DFT results

hydrogenated amorphous silicon, with 10% H (modelled as H12Si108), reaction Si-H + HBr → Si-Br + H2 of one molecule with one Si-H bond, at one 1.49 Å bond picked for a low transition state, with the attacked Si bonded to H at 1.49, Si at 2.32, Si at 2.32 and Si at 2.35 Å, and the leaving H to 1 Si
functional: rev-vdW-DF2 on r2SCAN+rVV10 geometries
remark: barely checked against measurements; a learned potential made the glass; other bonds change too; some cells of the glass have a lower form; probably about 0.2 eV too low, to judge by coupled cluster on molecules; the highest of 3 saddles; a higher saddle may lie on the way
transition-state energy (relative to the free gas and the empty glass): -0.07 eV

amorphous phase of La$_{2}$O$_{3}$, reaction La-O + NH3 → La-NH2 + H-O of one molecule with one La-O bond, for a single typical 2.46 Å bond, target La 7-fold coordinated by O, leaving O 4-fold by La at 104°, 106° and 135° to the bond
functional: PBE0-D3(BJ) on r2SCAN+rVV10 geometries
remark: barely checked against measurements; a learned potential made the glass; other bonds change too; probably about 0.2 eV too low, to judge by coupled cluster on molecules; the search is unsure in glasses with a metal; the attacked bond doesn't fully break; includes a lasting rearrangement of the glass
transition-state energy (relative to the free gas and the empty glass): 0.53 eV

amorphous phase of GeS$_{2}$, reaction S-S + H2O → S-OH + H-S of one molecule with one S-S bond, bond length 2.06 Å at one typical site, S under attack bonded to 1 S and 1 Ge, leaving S to 1 S and 1 Ge, inclined 102° to the bond
functional: r2SCAN on r2SCAN+rVV10 geometries
remark: barely checked against measurements; a learned potential made the glass; probably about 0.2 eV too low, to judge by coupled cluster on molecules; the highest of 2 saddles
transition-state energy (relative to the free gas and the empty glass): 2.81 eV
activation barrier (from the molecule's lowest state beside the bond): 2.97 eV

borosilicate glass (BSG) with 4 B atoms per 15 Si atoms (Si$_{30}$B$_{8}$O$_{72}$ cell), reaction Si-O + HCl → Si-Cl + H-O of one molecule with one Si-O bond, for one 1.62 Å Si–O bond chosen for its low-energy transition state, attacked Si coordinated by 4 O, leaving O by 2 Si, Si–O–Si angle 127°
functional: r2SCAN+rVV10
remark: barely checked against measurements; the glass is a bond-switching model; probably about 0.2 eV too low, to judge by coupled cluster on molecules
transition-state energy (relative to the free gas and the empty glass): 0.82 eV
activation barrier (from the molecule's lowest state beside the bond): 1.26 eV